1. Si in Fd-3m, cleavage through a sheet of Be on Si sites in the (111) plane, 1.95 Be per nm² or 1 per 4 primitive cells of the plane, neutral cell, cut between atomic planes 2.36 Å apart, with Be on the relaxed surface after cleaving: r²SCAN Bader charge of Be 1.48 e, shortest Be-Si distance 2.143 Å, height of Be above the outermost host atom -0.82 Å